Q: What does RPBE at r2SCAN's lattice give for the (N_Si + Pt_Si) complex in silicon (trigonal C_3v center, charge q = +1)?
A: The mean bond length d_N–Si from the defect N to its 3 nearest Si atoms (64-atom host supercell) is 1.926 Å.